Simulation summary

| Compound | Symmetry | Case | Theory | Remark | Electron effective mass [m_e] |
|---|---|---|---|---|---|
| C8 O4 Se2 | Pnnm | - | r²SCAN+D4 | - | 2.20 |
| chalcopyrite AgAlSe2 | - | - | r2SCAN | - | 0.16 |
| Ca2 O1 Po1 | P4/nmm | - | mBJ | - | 0.39 |
| C4H6Cl10Si4 | P-1 | - | r²SCAN+D3(BJ) | doubtful: the cell isn't fully relaxed | 0.86 |
| HfZrTiO6 | I4mm | - | PBEsol | doubtful | 1.36 |
| Li9NSe3 | Pm-3m | - | r2SCAN | - | 0.35 |
| SeOI2 | P21/m | on the lattice of SOI2 | r²SCAN+D3(BJ) | doubtful | 0.82 |
| Li2 Lu2 Pb1 Pd2 Si1 | R3m | - | r2SCAN | - | 0.36 |